Simulation summary

| crystal | case | method | remark | result |
|---|---|---|---|---|
| (101) surface of α-cristobalite SiO2 with 4.9 Q³ silanols/nm² | band of the Si-O stretch of OH bonded to Si (mixed with the bend of OH bonded to Si; motion of the slab's own bonds; 8 modes per cell) at the reacting site after the step O-SiMe3* + AlCl3 → O-AlCl2* + SiMe3Cl (earlier: SiMe3(NMe2) binds at O-H and loses NMe2 as HNMe2), computational cell 1.6 nm² in area | DFT-PBEsol | the product may have lower forms | average length of the stretching bonds 1.637 Å |
| amorphous InGaZnO4 with a surface OH density of 6.9 nm⁻² | band of the C-N stretch of NH bonded to C and Si (mixed with the rock of CH3 bonded to C; Si-N stretch of NH bonded to C and Si; one mode per cell) at the reacting site before the step O-H* + O-SiH2(NHtBu)* → (O)2SiH2* + tBuNH2 (earlier: SiH2(NHtBu)2 binds at O-H and loses NHtBu as tBuNH2), computational cell 1.2 nm² in area | r2SCAN+rVV10 | one small patch, and a learned potential made the glass | average length of the stretching bonds 1.481 Å; Cartesian spring constant between the bonded atoms along the internuclear axis 15.1 eV/Å²; contrib. of named motion to band 39 % |
| H-covered (2×2)-In0.5Ga0.5P(001) | band of the P-P stretch of PH2 bonded to P (one mode per cell) at the reacting site after the step PH3(g) + H* → PH2* + H2(g) (at a surface P atom; with one H on each dimer), computational cell 1.3 nm² in area | r2SCAN+rVV10 | the product may have lower forms | average length of the stretching bonds 2.186 Å; Cartesian spring constant between the bonded atoms along the internuclear axis 9.8 eV/Å² |
| otherwise H-terminated Si(001)-2×1 | band of the antisymmetric B-H stretch of BH2 bonded to two Si (one mode per cell) at the reacting site after the step BH3(g) → BH2* + H* (at neighbouring atoms of two dimers in one row (bare Si and bare Si)), computational cell 2.4 nm² in area | rev-vdW-DF2 | the product may have lower forms | average length of the stretching bonds 1.200 Å |
| hydroxylated h-La2O3(0001) (10.0 OH nm⁻²) | band of the O-H stretch of weakly hydrogen-bonded OH bonded to three La (the lower in wavenumber of 2 such; one mode per cell) at the reacting site before the step O-H* + HfCl4 → O-HfCl3* + HCl, computational cell 1.2 nm² in area | r2SCAN+rVV10 | one of several forms of this termination | average length of the stretching bonds 0.966 Å; Cartesian spring constant between the bonded atoms along the internuclear axis 47.5 eV/Å²; H-bond contact distance between H and O 2.22 Å |
| adsorbate-free Ru(0001) | band of the antisymmetric N-C stretch of CH3 bonded to N (mixed with the rock of CH3 bonded to N; the higher in wavenumber of 2 such; 4 modes per cell) at the reacting site after the step Ta(NMe2)5 → Ta(NMe2)4* + NMe2*, computational cell 1.0 nm² in area | r2SCAN+rVV10 | the product may have lower forms | average length of the stretching bonds 1.454 Å; Cartesian spring constant between the bonded atoms along the internuclear axis 19.1 eV/Å²; contrib. of named motion to band 63 % |
| adsorbate-free Mo(110) | band of the W-F stretch of F bonded to W (one mode per cell) at the reacting site after the step WF5* → WF4* + F* (earlier: WF6 dissociates at its bond to F), computational cell 1.1 nm² in area | r2SCAN+rVV10 | other bonds also changed, which the equation doesn't show; the product may have lower forms | average length of the stretching bonds 1.855 Å; Cartesian spring constant between the bonded atoms along the internuclear axis 25.8 eV/Å² |
| β-Si3N4(0001) (NH2: 6.0 nm⁻², NH: 6.0 nm⁻²) | band of the free N-H stretch of weakly hydrogen-bonded NH2 bonded to Si (one mode per cell) at the reacting site before the step N-HfCl2(NH2)* + NH3 → N-HfCl(NH2)2* + HCl (earlier: HfCl4 binds at N-H and loses Cl as HCl, then NH3 replaces the grafted group's Cl with NH2, releasing HCl), computational cell 1.5 nm² in area | r2SCAN+rVV10 | - | average length of the stretching bonds 1.013 Å; Cartesian spring constant between the bonded atoms along the internuclear axis 41.5 eV/Å² |